DFT results

Task: estimate the r2SCAN+rVV10 result for ZrCp(NMe2)3 adsorbed on bare bixbyite In2O3(111) (not dissociated, surface concentration 0.56E14 cm-2) (remark: not checked against measurements).
Answer: E_ads (negative for stable adsorption) -2.91 eV

Task: estimate the r2SCAN+rVV10 result for an I atom (bonded to Si, and to Zr of the surface; accepting 2 H bonds from O) of intact adsorbed SiH2I2 on (-111)-oriented monoclinic ZrO2 after surface hydroxylation (4.5 × 10¹⁴ OH/cm² in bridging sites) (adsorbate coverage of 0.75 per nm²) (remark: at best metastable, as a reacted form is lower; a bond of the surface opens).
Answer: interatomic distance between bonded I and Si atoms 2.80 Å, I–Zr(surf) bond length 3.25 Å, d_min(H···A) for H-bonds accepted from O 2.59 Å and vertical position with respect to the top non-H surface atom prior to adsorption 1.5 Å

Task: estimate the harmonic transition-state theory on optB88-vdW//rev-vdW-DF2 result for the reaction Ru(EtCp)2* + O* → Ru(EtCp)* + cyclo[C(CH2CH3)(O)CHCHCHCH]* on Ru(0001) precovered with 7.5 O per nm² (periodic surface cell of 1.59 square nanometres) (remark: the same calculation in rev-vdW-DF2 missed its lab check on clean surfaces' barriers; the path may rise further; only an estimate, as no saddle converged; may be too fast, as any rise to the separated fragments isn't counted).
Answer: log10 of the forward rate coefficient in s⁻¹ per surface site at 200 °C, for unit coverages of the reactants -1.9, log10 of the forward rate coefficient in s⁻¹ per surface site at 300 °C, for unit coverages of the reactants 0.6 and log10 of the forward rate coefficient in s⁻¹ per surface site at 400 °C, for unit coverages of the reactants 2.4

Q: What does optB88-vdW//rev-vdW-DF2 give for atomic I on Cp-precovered Ir(111) (1.9 Cp/nm²) (periodic surface cell of 1.61 square nanometres) (remark: the same calculation in rev-vdW-DF2 missed its lab check on clean surfaces; the layer has a lower arrangement that the search missed; the clean surface's cell may differ in width)?
A: The ΔΔE_ads vs. clean surface (positive = weaker binding) is 0.17 eV.

Q: What does HISS give for the Mg-vacancy pair (Mg_Ga–V_Ga) in gallium mononitride (μ_tot(q = +2) = 2 μB, μ_tot(q = +1) = 1 μB) (remark: the same atoms are lower as another defect; such values missed their lab check)?
A: The emission linewidth at 0 K for electron capture by the +2 charge state is 0.44 eV.

Task: estimate the LAK on r2SCAN geometries result for an O atom (bonded to 3 Ga; 2.72 Å from the defect) at interstitial H (charge +1; as a hydroxyl; nearest metals Ga at 2.3 Å, Ga at 2.5 Å, Ga at 2.5 Å, Ga at 2.9 Å and Zn at 3.0 Å) in amorphous In-Ga-Zn oxide (In:Ga:Zn = 2:3:1) (remark: such values missed their lab check; a learned potential made the glass; includes a lasting rearrangement of the glass).
Answer: ¹⁷O C_Q 5.85 MHz

Q: What does DD-RSH-CAM give for a Pd substitutional on Zn in ZnMgSe2 (P-4m2, No. 115) (ordered phase of the alloy)?
A: The most positive stable charge state is 1 e.

Task: estimate the rev-vdW-DF2 result for the reaction Si3H8* → SiH3SiHSiH3* + H* on Si-terminated IrSi(011) (axes b < a < c) precovered with 7.6 Si per nm² (1.57 nm² cell) (remark: this method missed its lab check on clean surfaces' barriers).
Answer: activation energy from the adsorbed reactant 0.11 eV, activation barrier for the back reaction starting from separately adsorbed products 1.23 eV and apparent activation barrier, referenced to the gas-phase reactant -0.49 eV

Q: What does ωB97X-D3(BJ) give for the reactant complex (RC) of the protolysis RhCl3(g) + CH3CH2OH(g) → Rh(CH3CH2O)Cl2(g) + HCl(g) (total electron spin 0) (remark: a ground state's spin is unsure)?
A: The S − S(separated reactants) at 298 K and 1 bar is -165.0 J/(mol K).

Task: estimate the rev-vdW-DF2 result for the reaction WH2Cp2* + O* → WH2(Cp)* + cyclo[CH(O)CHCHCHCH]* on W(110) (remark: this method missed its lab check; an adsorbate's ring lies on the surface, and has nearly left its metal; the saddle is only one stage's, and another may be higher; a lower path, on which other bonds change too, may exist; DFT didn't follow the whole path).
Answer: reaction barrier referenced to the separately adsorbed reactants 2.24 eV

Task: estimate the r2SCAN+rVV10 result for a 6-atom antimony nucleus on the clean ZrN(100) surface (minimum-energy piled-up or vertical arrangement) (remark: the program warned about an electronic state).
Answer: closest Sb···Sb contact within the cluster 2.81 Å, distance to the nearest surface N atom 2.81 Å, qB(cluster) -2.32 e, total Hirshfeld spin moment of the cluster 0.0 μ_B and binding energy of the cluster to the surface, relative to the free cluster in the same frozen geometry (positive if bound) 9.14 eV

Q: What does r2SCAN on r2SCAN+rVV10 geometries give for a C atom (in C4H10AlO; bonded to 3 H and C; 1.4 Å above the adsorbate-free surface's top heavy atom) of the adsorbed product of the step O-H* + AlMe2(OiPr) → O-AlMe(OiPr)* + CH4 on chlorinated α-Al2O3(0001), with 5.1 terminal Cl and 5.1 bridging OH per nm² (coverage 0.73 per nm²) (remark: the product may have lower forms)?
A: The ground-state QTAIM charge of C is 0.08 e, the final-state partial charge on C from Bader analysis, including the charge of the core hole is -1.10 e and the Bader electron gain ΔN of the adsorbate in response to core ionization (overestimates the transferred charge) is 0.12.

Q: What does PBE0-D3(BJ)//ωB97X-D3(BJ) give for the TaH2F3···AlH2F product complex formed by gas-phase ligand exchange between TaHF4 and AlH3 (total electron spin 0) (remark: not checked against measurements)?
A: The H(298 K) − ΣH(free reactants, 298 K) is -140.2 kJ mol⁻¹.

Task: estimate the HSE06 + transition-state theory with r2SCAN prefactors result for Cl_i defect in amorphous Ga-Zn oxide, cation ratio Ga:Zn = 2:1 (mean value over the sites) (remark: a learned potential made the glass; not checked against measurements; a lower hop is often missed; one hop doesn't show how mobile it is).
Answer: log₁₀(k/s⁻¹) for the lowest-barrier Cl hop to another site, q = -1, 100 °C -5.0, log₁₀(k/s⁻¹) for the lowest-barrier Cl hop to another site, q = -1, 250 °C 0.0 and log₁₀(k/s⁻¹) for the lowest-barrier Cl hop to another site, q = -1, 400 °C 2.8

Q: What does r2SCAN with HSE06 band edges + a polaron self-interaction correction give for a Ba substitutional on Al in magnesium aluminium oxide spinel (remark: this method missed its lab check on levels)?
A: The no-phonon line energy for electron trapping by the defect in charge state 0 is 4.91 eV, the dFC (electron capture, initial charge state 0) is 1.03 eV, the average phonon energy for electron capture in charge state 0 is 71 meV, the Huang–Rhys factor (lower bound) for electron capture in the 0 charge state is 14.5, the configuration-coordinate crossing-point barrier for electron capture by the 0 charge state is 3.64 eV and the emission linewidth at 300 K for electron capture by the 0 charge state is 0.68 eV.

Q: What does transition-state theory on RPBE//r2SCAN+rVV10 give for the reaction O-TiCl3* + H2O → O-TiCl2(OH)* + HCl (co-reactant's ligand exchange; following O-H* + TiCl4 → O-TiCl3* + HCl; the grafted Ti is bonded to one O and two OH of the surface) on hexagonal La2O3(0001) hydroxylated to 10.0 OH/nm² (1.20 nm² simulation cell) (remark: r2SCAN+rVV10 missed its lab check on barriers; the barrier may be largely the molecule's release from another site)?
A: The log10 r (r in s⁻¹ per free site), from the gas phase at 1 Torr and 200 °C is -1.5, the log10 r (r in s⁻¹ per free site), from the gas phase at 1 Torr and 300 °C is -0.7, the log10 r (r in s⁻¹ per free site), from the gas phase at 1 Torr and 400 °C is -0.1, the lg(k/s⁻¹), adsorbed state → TS, at 100 °C is 3.2, the lg(k/s⁻¹), adsorbed state → TS, at 200 °C is 5.4 and the lg(k/s⁻¹), adsorbed state → TS, at 300 °C is 6.9.

Task: estimate the r2SCAN on r2SCAN+rVV10 geometries result for a freestanding (101)-oriented tetragonal Hf0.5Zr0.5O2 (P42/nmc) thin film with a thickness of 6 cation layers (indexed on a 3.6 × 3.6 × 5.2 Å cell, Hf and Zr in alternate planes, bare, 1 Mg for Hf and 1 O vacancy per 45 Å² cell, dopants in the outermost cation layer) (remark: not checked against measurements; the doped film is only metastable).
Answer: solution energy of Mg taking up rock-salt MgO and giving off monoclinic HfO2 0.019 eV per Mg and Δ(E_vac,near − E_vac,far) on doping (faces near to and far from the dopants) -0.19 eV

Task: estimate the ωB97M-V//ωB97X-D3(BJ) result for the gas-phase dissociation W(CO)5(NMe3)⁺ → W(CO)5 + NMe3⁺ (remark: not checked against measurements; far from the other functionals).
Answer: 0 K dissociation energy 2.23 eV

Q: What does PBEsol on r2SCAN+rVV10 geometries give for a free-standing 6-cation-layer film of hexagonal P-3m1 La2O3 with (0001) faces (Lu-doped, 1 Lu for La per 53 Å² cell, dopants in the topmost cation plane, bare, 2 × 2 lateral supercell, indexing cell 3.9 × 3.9 × 6.1 Å) (remark: the same calculation in r2SCAN+rVV10 missed its lab check)?
A: The E_seg of Lu from mid-film, negative = favorable is 0.382 eV per Lu.

Q: What does DD-RSH-CAM give for a Mo substitutional on Zn in zinc-blende ZnS (F-43m, No. 216)?
A: The zero-phonon line (ZPL) for hole capture at q = 0 is 2.35 eV, the Franck-Condon shift dFC for capture of a hole by a center of charge 0 is 0.40 eV, the average phonon energy for hole capture in charge state 0 is 37 meV, the lower bound on the Huang–Rhys factor S for hole capture in charge state 0 is 10.9, the ΔEb (classical, nonradiative hole capture, q = 0) is 2.36 eV and the emission maximum assuming radiative hole capture by a center of charge 0 is 1.95 eV.

Q: What does r2SCAN give for an O atom (bonded to 3 Ga and 1 Zn at 1.96 to 2.08 Å) in amorphous Ga-Zn mixed oxide with a molar Ga-to-Zn ratio of 5:1 (melt-quench model no. 3, without defects) (remark: such values missed their lab check; a learned potential made the glass)?
A: The ¹⁷O C_Q is 1.90 MHz and the ηQ is 0.89.

Task: estimate the r2SCAN+rVV10 on rev-vdW-DF2 geometries result for an ordered monolayer of the phosphonic acid C4H11O3P (R-PO(OH)2 → RPO3H* + H*, R = butyl, H* on a surface anion) on bare rutile TiO2(110) (3.49 molecules per nm², 2 per cell) (remark: not checked against measurements; sensitive to the slab's thickness; protons moved, so the layer isn't quite the equation's product).
Answer: energy of reaction per attached molecule starting from the unfunctionalised substrate and the gas (negative if downhill) -2.85 eV

Q: What does ωB97M-V/SMD//B3LYP-D4 with no outer waters and a literature proton hydration energy give for the acid dissociation [Hf(H3SiO4)2(OH)2(H2O)2] ⇌ [Hf(H3SiO4)2(OH)3(H2O)]⁻ + H⁺ in water (ligand, in any protonation state: silicate) (remark: this method missed its lab check; the method's mean absolute error on like measurements is 4.1 log units)?
A: The acid ionization constant (pK_a) at 25 °C is 5.3 and the standard molar Gibbs energy of reaction at 25 °C is 30.1 kJ mol⁻¹.

Task: estimate the LAK with a full core hole on r2SCAN geometries result for an O atom (neighbours Ga at 1.85 Å (which has 5 O), Ga at 2.04 Å (5 O), Zn at 2.05 Å (5 O), In at 2.15 Å (6 O)) in amorphous indium gallium zinc oxide with an atomic ratio of In:Ga:Zn = 3:2:1 (quenched sample no. 4, free of defects, convolved with a 1 eV broadening function, energies calibrated on the observed peak of ZnO) (remark: such values missed their lab check; a learned potential made the glass).
Answer: O K-edge XANES onset energy at σ = 0.25 Mb 532.64 eV, center of gravity of the O K-edge absorption from 528 to 548 eV 538.84 eV, oxygen K-edge absorption peak energy (1st of 3 peaks) 535.1 eV, energy of the 2nd of 3 peaks in the O K-edge XANES 537.7 eV and photon energy at the 3rd of 3 O K-edge absorption maxima 540.1 eV

Q: What does HISS give for Ga replacing Si near the interface of an amorphous SiO2 layer on amorphous InGaZnO4 (a-SiO2 side, 0.3 Å from interface 2, site with 4 O nearest neighbors) (remark: one site in one model; the same calculation in HSE06 missed its lab check)?
A: The (0/-1) charge transition level above the a-InGaZnO4 VBM is 1.39 eV.

Task: estimate the collision-limit rate theory on r2SCAN-D4//ωB97X-D3(BJ) result for the ligand-exchange pathway from Ta(CH3)2F3 + Al(CH3)3 to Ta(CH3)3F2 + Al(CH3)2F in the gas phase (remark: not checked against measurements; no saddle was found, and the real rate may be far lower).
Answer: log10 of an upper limit on the rate constant (cm³ molecule⁻¹ s⁻¹) at 100 °C in the high-pressure limit -9.5, log10 of an upper limit on the rate constant (cm³ molecule⁻¹ s⁻¹) at 200 °C in the high-pressure limit -9.5, log10 of an upper limit on the rate constant (cm³ molecule⁻¹ s⁻¹) at 300 °C in the high-pressure limit -9.5 and log10 of an upper limit on the rate constant (cm³ molecule⁻¹ s⁻¹) at 400 °C in the high-pressure limit -9.4

Q: What does HSE06 ΔSCF give for a Hf atom (bonded to 7 O at 1.99 to 2.43 Å; 4.0 Å from the defect's centre; 0.4 Å into the amorphous HfO2 from the interface) at a Ga vacancy with added 2 H (charge +2; spin moment 1 μB; 2.3 Å into the amorphous InGaZnO4 from the interface) in a stack of all-amorphous HfO2-on-InGaZnO4 stack (remark: atoms' shifts narrowly missed their lab check; one small model of the interface; the mean of any spin-split line; includes a wider rearrangement of the stack; atoms move off their sites; the frozen core made Hf's shifts 21% too large in test molecules)?
A: The hafnium 4f binding energy minus its average over the interior of the amorphous HfO2 lacking the defect is 0.72 eV.

Task: estimate the PBE0-D3(BJ)/SMD//B3LYP-D4 with 12 explicit outer waters result for the ligand-exchange equilibrium [AsO2(H3SiO4)(OH)]⁻ + H4SiO4 ⇌ [AsO2(H3SiO4)2]⁻ + H2O in water (ligand, in any protonation state: silicate) (remark: not checked against measurements, and ωB97M-V/SMD's mean absolute error on binding constants is 2.5 log units).
Answer: log10 equilibrium constant (25 °C) -4.1

Task: estimate the r2SCAN+rVV10 result for the band of the torsion of OH bonded to Si (mixed with the bend of OH bonded to Hf; one mode per cell) at the reacting site after the step Hf-O-H* + Ti(OMe)4 → Hf-O-Ti(OMe)3* + MeOH (earlier: HfCl4 binds at O-H and loses Cl as HCl, then H2O replaces the grafted group's Cl with OH, releasing HCl (three times)) on alpha-cristobalite SiO2 (101) surface carrying 4.9 × 10¹⁴ single silanols/cm² (slab model with a cell area of 1.6 nm²) (remark: not checked against measurements; the product may have lower forms).
Answer: IIR per cell (E ⊥ surface) 1.9 km/mol

Task: estimate the HSE06 result for an O vacancy near the interface of m-HfO2(001) on a-SiO2 (6.0 Å into the amorphous SiO2 from interface 1, total charge 0, reaction: Si-Si + HCl → Si-Cl + H-Si) (remark: one path at one site in one model; not checked against measurements).
Answer: barrier height for the reverse reaction 1.95 eV

Q: What does r2SCAN+rVV10 give for the reaction Ge-Se + HBr → Ge-Br + H-Se of one molecule with one Ge-Se bond in amorphous GeSe2 (at one 2.44 Å bond picked for a low product, with the attacked Ge bonded to 2 Se, and the leaving Se to 2 Ge at an angle of 94° to the bond, in the product) (remark: a learned potential made the glass)?
A: The net Bader charge of the germanium atom under attack is 0.80 e, the partial charge (Bader) on the leaving Se is -0.18 e, the net Bader charge on the reacting molecule's Br is -0.52 e and the Bader charge on the transferred H atom is -0.02 e.

Q: What does HISS give for a Mn substitutional on B in cubic boron monoarsenide (μ_tot(q = 0) = 4 μB, μ_tot(q = -1) = 5 μB) (remark: such barriers missed their lab check, and real ones can be far lower)?
A: The Marcus barrier for hole capture in charge state -1 is 0.39 eV.